1. NiZr₃Hf₃Sb₂ (P31m, no. 157), neutral Sb vacancy, 27-atom cell, μi = μi(pure element): HSE06 (remark: doubtful: it includes the strain energy of another functional's geometry) defect formation energy 4.89 eV
2. Cd2GeSe4 (I-42m): HSE06 lattice parameter a 6.185 Å, unit cell dimension c 10.63 Å, calculated density 5.009 g/cm^3, nearest-neighbor distance averaged over all atoms 2.449 Å, shortest interatomic distance d_min 2.364 Å
3. Rh₅Mg₄Ge (P4/mmm, no. 123): GGA-PBEsol cell volume per atom 14.4 Å3/atom
4. Ni₃Mg₂As (R3̄m, no. 166): LDA near-Fermi-level density of states (DOS, window half-width ≈ 0.4 eV) 0.505 states/eV per atom